formula, system, theory, remark, result
non-crystalline In-Ga oxide of metal composition In:Ga = 1:1, "O atom (bonded to 2 In and 1 Ga; 3.94 Å from the defect) at interstitial H (charge +1; as a hydroxyl; nearest metals Ga at 2.5 Å, In at 2.7 Å, In at 2.7 Å, Ga at 2.8 Å and In at 3.1 Å)", LAK on r2SCAN geometries, "such values missed their lab check; a learned potential made the glass; the sign means little, as η is near 1", NQCC C_Q for ¹⁷O 2.83 MHz
amorphous Ga-Zn oxide (Ga:Zn = 2:1), "O atom (bonded to 2 Ga and 2 Zn at 1.99 to 2.13 Å), defect-free, quenched sample 4", r2SCAN with semicore states, such values missed their lab check; a learned potential made the glass, NQCC C_Q for ¹⁷O 2.30 MHz
amorphous In-Ga oxide (In:Ga = 2:1), "O atom (bonded to 3 In and 1 Ga at 2.12 to 2.34 Å), defect-free, quenched sample 3", r2SCAN with semicore states, such values missed their lab check; a learned potential made the glass, NQCC C_Q for ¹⁷O -1.27 MHz
amorphous In-Ga-Zn oxide (In:Ga:Zn = 2:1:2), "O atom (bonded to 1 In, 1 Ga and 1 Zn; 3.84 Å from the defect) at an O vacancy with one H 2.2 Å away (charge -1; as H on metal; the missing O was bonded to 1 In and 3 Zn; the metals nearest to the vacant site are Zn at 1.5 Å, In at 1.9 Å, Zn at 2.4 Å, Zn at 2.5 Å and Zn at 3.7 Å)", LAK on r2SCAN geometries, "such values missed their lab check; a learned potential made the glass; metals trap two of the electrons, and in HSE06 such forms are almost never as stable as charge +1", NQCC C_Q for ¹⁷O 4.08 MHz
amorphous Ga-Zn oxide (Ga:Zn = 1:5), "O atom (bonded to 5 Zn; 3.70 Å from the defect) at interstitial H (charge -1; as a hydroxyl; nearest metals Ga at 2.4 Å, Zn at 2.6 Å, Zn at 2.7 Å, Zn at 2.8 Å and Zn at 2.8 Å)", r2SCAN meta-GGA, "such values missed their lab check; a learned potential made the glass; metals trap two of the electrons, and in HSE06 such forms are almost never as stable as charge +1; includes a lasting rearrangement of the glass", NQCC C_Q for ¹⁷O 2.48 MHz; quadrupolar asymmetry parameter ηQ 0.24
non-crystalline In-Zn oxide of metal composition In:Zn = 2:1, "O atom (bonded to 4 In; 2.78 Å from the defect) at an O vacancy holding two H (charge 0; as two H on metals; the missing O was bonded to 4 In; nearest metals In at 1.9 Å, In at 2.1 Å, In at 2.4 Å, In at 2.6 Å and In at 3.4 Å)", LAK on r2SCAN geometries, such values missed their lab check; a learned potential made the glass, NQCC C_Q for ¹⁷O -2.51 MHz
amorphous phase of In-Ga-Zn-O with 2:3:1 cation stoichiometry, "O atom (bonded to 4 In; to 3 In without the defect; 3.41 Å from the defect) at an O vacancy with one H 4.2 Å away (charge -1; as H on metal; the missing O was bonded to 2 In and 2 Ga; the metals nearest to the vacant site are In at 1.6 Å, Zn at 1.8 Å, Ga at 1.9 Å, Ga at 3.1 Å and Ga at 3.6 Å)", LAK on r2SCAN geometries, "such values missed their lab check; a learned potential made the glass; it may ionize in a larger cell; metals trap two of the electrons, and in HSE06 such forms are almost never as stable as charge +1", NQCC C_Q for ¹⁷O 2.61 MHz
amorphous In-Ga-Zn oxide (In:Ga:Zn = 2:1:3), "O atom (bonded to 2 In and 2 Zn; 3.29 Å from the defect) at an O vacancy (charge +2; the missing O was bonded to 2 In and 2 Zn; nearest metals Zn at 1.8 Å, In at 2.6 Å, Zn at 2.6 Å, In at 2.7 Å and In at 3.4 Å)", HSE06 on r2SCAN geometries, such values missed their lab check; a learned potential made the glass; includes a lasting rearrangement of the glass, NQCC C_Q for ¹⁷O -2.33 MHz
amorphous phase of In-Ga-Zn-O with 1:3:6 cation stoichiometry, "O atom (bonded to 1 In, 1 Ga and 2 Zn; 3.85 Å from the defect) at interstitial H (charge -1; as H on metal; nearest metals Ga at 1.6 Å, Ga at 2.0 Å, Ga at 2.9 Å, In at 3.0 Å and Zn at 3.3 Å)", LAK on r2SCAN geometries, such values missed their lab check; a learned potential made the glass; usually not the lowest form at this charge, NQCC C_Q for ¹⁷O 2.17 MHz
amorphous phase of In-Ga-Zn-O with 1:2:1 cation stoichiometry, "O atom (bonded to 2 Ga and 1 Zn; 3.11 Å from the defect) at an O vacancy with one H 3.5 Å away (charge -1; as H on metal; the missing O was bonded to 1 In and 2 Ga; the metals nearest to the vacant site are In at 1.5 Å, Ga at 1.7 Å, In at 2.6 Å, Ga at 2.9 Å and Ga at 3.2 Å)", r2SCAN meta-GGA, "such values missed their lab check; a learned potential made the glass; metals trap two of the electrons, and in HSE06 such forms are almost never as stable as charge +1", NQCC C_Q for ¹⁷O 4.05 MHz; quadrupolar asymmetry parameter ηQ 0.86
amorphous In-Ga oxide (In:Ga = 1:5), "O atom (bonded to 1 In and 2 Ga at 1.84 to 2.12 Å), defect-free, quenched sample 4", r2SCAN with semicore states, such values missed their lab check; a learned potential made the glass, NQCC C_Q for ¹⁷O 5.42 MHz
non-crystalline Ga-Zn oxide of metal composition Ga:Zn = 1:1, "O atom (bonded to 1 Ga and 2 Zn; 2.84 Å from the defect) at an O vacancy holding one H (charge +1; as H on metal; the missing O was bonded to 1 Ga and 3 Zn; nearest metals Zn at 2.0 Å, Zn at 2.0 Å, Ga at 2.1 Å, Zn at 2.1 Å and Ga at 3.2 Å)", HSE06 on r2SCAN geometries, such values missed their lab check; a learned potential made the glass, NQCC C_Q for ¹⁷O 4.51 MHz
non-crystalline In-Ga oxide of metal composition In:Ga = 3:1, "O atom (bonded to 3 In; 1.47 Å from the defect) at interstitial H (charge -1; as a hydroxyl; nearest metals In at 2.3 Å, In at 2.4 Å, In at 2.7 Å, In at 2.9 Å and In at 2.9 Å)", r2SCAN meta-GGA, "such values missed their lab check; a learned potential made the glass; metals trap two of the electrons, and in HSE06 such forms are almost never as stable as charge +1", NQCC C_Q for ¹⁷O 5.43 MHz; quadrupolar asymmetry parameter ηQ 0.10
non-crystalline In-Zn oxide of metal composition In:Zn = 5:1, "O atom (bonded to 3 In and 1 Zn at 2.07 to 2.21 Å), undefected host, quenched structure no. 6", r2SCAN with semicore states, such values missed their lab check; a learned potential made the glass, NQCC C_Q for ¹⁷O 2.85 MHz
non-crystalline Ga-Zn oxide of metal composition Ga:Zn = 1:2, "O atom (bonded to 1 Ga and 2 Zn; 3.98 Å from the defect) at an O vacancy with one H 2.1 Å away (charge +1; as H on metal; the missing O was bonded to 3 Ga; the metals nearest to the vacant site are Ga at 1.9 Å, Ga at 2.2 Å, Ga at 2.4 Å, Zn at 2.6 Å and Zn at 2.7 Å)", LAK on r2SCAN geometries, such values missed their lab check; a learned potential made the glass, NQCC C_Q for ¹⁷O 4.68 MHz
Ga₂O₃ with an amorphous structure, "O atom (bonded to 3 Ga; 3.60 Å from the defect) at interstitial H (charge -1; as H on metal; nearest metals Ga at 1.6 Å, Ga at 2.0 Å, Ga at 2.7 Å, Ga at 2.9 Å and Ga at 2.9 Å)", LAK on r2SCAN geometries, such values missed their lab check; a learned potential made the glass; usually not the lowest form at this charge, NQCC C_Q for ¹⁷O 4.89 MHz
In₂O₃ with an amorphous structure, "O atom (bonded to 3 In; 3.08 Å from the defect) at an O vacancy holding one H (charge +1; as H on metal; the missing O was bonded to 4 In; nearest metals In at 2.3 Å, In at 2.4 Å, In at 2.5 Å, In at 2.6 Å and In at 3.5 Å)", HSE06 on r2SCAN geometries, such values missed their lab check; a learned potential made the glass, NQCC C_Q for ¹⁷O 5.91 MHz
amorphous phase of In-Ga-Zn-O with 1:3:2 cation stoichiometry, "O atom (bonded to 2 Ga and 1 Zn; 2.94 Å from the defect) at an O vacancy with one H 3.9 Å away (charge -1; as H on metal; the missing O was bonded to 2 Ga and 1 Zn; the metals nearest to the vacant site are Zn at 1.2 Å, Ga at 1.8 Å, Ga at 2.2 Å, Zn at 3.1 Å and Zn at 3.6 Å)", HSE06 on r2SCAN geometries, "such values missed their lab check; a learned potential made the glass; metals trap two of the electrons, and in HSE06 such forms are almost never as stable as charge +1; includes a lasting rearrangement of the glass", NQCC C_Q for ¹⁷O 4.46 MHz
amorphous phase of In-Ga-Zn-O with 2:1:1 cation stoichiometry, "O atom (bonded to 3 In and 1 Ga; 3.71 Å from the defect) at interstitial H (charge -1; as H on metal; nearest metals In at 1.8 Å, Ga at 1.9 Å, Ga at 2.7 Å, Ga at 3.2 Å and In at 3.2 Å)", LAK on r2SCAN geometries, such values missed their lab check; a learned potential made the glass; the structure isn't a minimum in HSE06; usually not the lowest form at this charge; includes a lasting rearrangement of the glass, NQCC C_Q for ¹⁷O 1.62 MHz
amorphous phase of In-Ga-Zn-O with 1:1:2 cation stoichiometry, "O atom (bonded to 1 In, 1 Ga and 2 Zn; to 1 In, 1 Ga and 1 Zn without the defect; 2.96 Å from the defect) at an O vacancy holding two H (charge +2; as one H on metal and a hydroxyl; the missing O was bonded to 1 Ga and 2 Zn; nearest metals Ga at 1.9 Å, Zn at 2.0 Å, Zn at 2.5 Å, Ga at 3.3 Å and Zn at 3.4 Å)", HSE06 on r2SCAN geometries, such values missed their lab check; a learned potential made the glass, NQCC C_Q for ¹⁷O 4.26 MHz
non-crystalline Ga-Zn oxide of metal composition Ga:Zn = 5:1, "O atom (bonded to 3 Ga; 2.82 Å from the defect) at an O vacancy with one H 2.4 Å away (charge -1; as H on metal; the missing O was bonded to 3 Ga; the metals nearest to the vacant site are Ga at 1.5 Å, Ga at 1.7 Å, Ga at 2.1 Å, Ga at 3.1 Å and Zn at 3.4 Å)", HSE06 on r2SCAN geometries, such values missed their lab check; a learned potential made the glass; metals trap two of the electrons, NQCC C_Q for ¹⁷O 5.42 MHz
amorphous phase of In-Ga-Zn-O with 1:4:1 cation stoichiometry, "O atom (bonded to 2 In and 1 Ga; 2.46 Å from the defect) at interstitial H (charge -1; as H on metal; nearest metals Ga at 1.8 Å, In at 1.9 Å, Ga at 2.2 Å, Ga at 3.2 Å and Ga at 3.3 Å)", HSE06 on r2SCAN geometries, such values missed their lab check; a learned potential made the glass; usually not the lowest form at this charge; includes a lasting rearrangement of the glass, NQCC C_Q for ¹⁷O 5.93 MHz
amorphous phase of In-Ga-Zn-O with 10:1:1 cation stoichiometry, "O atom (bonded to 4 In; 2.75 Å from the defect) at an O vacancy (charge +2; the missing O was bonded to 4 In; nearest metals In at 2.2 Å, In at 2.4 Å, In at 2.7 Å, In at 2.8 Å and In at 3.5 Å)", HSE06 on r2SCAN geometries, such values missed their lab check; a learned potential made the glass, NQCC C_Q for ¹⁷O -1.20 MHz
amorphous InGaZnO4 of low density (4.75 g/cm³), "O atom (bonded to 1 In, 1 Ga and 1 Zn; 3.28 Å from the defect) at an O vacancy holding two H (charge 0; as two H on metals; the missing O was bonded to 2 In, 1 Ga and 1 Zn; nearest metals In at 2.0 Å, Ga at 2.3 Å, Zn at 2.6 Å, In at 2.6 Å and Zn at 3.5 Å)", HSE06 on r2SCAN geometries, such values missed their lab check; a learned potential made the glass; includes a lasting rearrangement of the glass, NQCC C_Q for ¹⁷O 5.92 MHz